First-principles data

Compound & System & Method & WBI of the Sc–O bond to the leaving group & Charge of the central Sc in Knizia's intrinsic atomic orbital scheme [e] & Intrinsic atomic orbital (IAO) charge of the departing oxygen [e] \\
\hline
second intermediate in the cleavage of the Sc–O bond of the Sc2O3 cluster model Sc(OH)F(H2O)-OSc(OH)2(H2O) by HF2⁻ in aqueous solution & 3 further explicit waters, etchant at 1 mol/L, a path on which the metal first binds the new group; at this point: with the bond whole and a new group other than water on the metal & ωB97M-V/SMD//B3LYP-D4 & 0.39 & 1.41 & -0.85 \\